Calculated properties

NiRu2Al3 (#164) by r²SCAN (remark: doubtful: it includes the strain energy of another functional's geometry) → enthalpy of mixing ΔH_mix from the Pm-3m end members RuAl and NiAl -70.37 meV per atom